* Nb₄CrRu₃ (#123): DFT-r2SCAN incompressibility 240 GPa